Calculated properties

NiPt4 in I4/mmm / r2SCAN meta-GGA / E_form: -0.07 eV atom⁻¹